scalar-relativistic ωB97M-V gives the K–Cu pair (neutral atoms, isolated) (lowest unrestricted SCF solution located) (remark: unlike r2SCAN's) a 2M_S at R = 0.6 Å of 0.00.

binary-encounter-Bethe (BEB) theory on Hartree-Fock orbitals with an ωB97M-V threshold gives gaseous CrO3 (name: chromium trioxide) (remark: not checked against measurements; its ionization threshold is unsure; Hartree-Fock's electronic state may differ from DFT's) a 200 eV total electron ionisation (EI) cross-section of 5.91 Å², a 500 eV total electron ionisation (EI) cross-section of 3.86 Å² and a 1000 eV total electron ionisation (EI) cross-section of 2.45 Å².

r²SCAN gives Al (space group Fm-3m) (under a constant hydrostatic tension of 2 GPa, in tension along [100], other stresses relaxed, stress and strain counted from the hydrostatic state) (remark: past the first instability in r2SCAN) a bond length d of the most stretched Al–Al pair at a tensile strain of 20% of 3.094 Å, a bond length d of the most stretched Al–Al pair at a tensile strain of 22.5% of 3.132 Å, a bond length d of the most stretched Al–Al pair at a tensile strain of 25% of 3.170 Å, a bond length d of the most stretched Al–Al pair at a tensile strain of 27.5% of 3.209 Å, a bond length d of the most stretched Al–Al pair at a tensile strain of 30% of 3.247 Å and a bond length d of the most stretched Al–Al pair at a tensile strain of 32.5% of 3.287 Å.

PBE0-D3(BJ)/SMD//B3LYP-D4 predicts that the aqueous cleavage of the Hf-O bond of Hf(OH)3-OHf(OH)3 (a cluster model of HfO2) by HF2⁻ with NH4⁺ (3 further explicit waters, etchant at 1 mol/L, its parts already together, a path on which the metal first binds the new group) (remark: this method missed its lab check; includes the metal's uptake of water; the metal may hold too few waters; forms with a further bridge, which can be much lower, were left out) has a complexation free energy at 25 °C (reactant complex minus separated reactants) of -64.9 kJ/mol, a ΔG_TS1 relative to the sum of the isolated reactants (Hf–F bond making, T = 25 °C) of -42.1 kJ/mol, a Gibbs energy with respect to the infinitely separated reactants of the intermediate with the bond intact and a new group other than water coordinated to the metal at 25 °C of -138.2 kJ/mol, a ΔG‡(TS2) with respect to the separated reactants for Hf–O bond scission at 25 °C of -73.8 kJ/mol and a Gibbs free energy of the product complex relative to the separated reactants at 25 °C of -104.9 kJ/mol.